r2SCAN run on HfGa₂₆As₂₇ (space group F4̄3m, #216) finished: net spin moment = 0.0 μB/atom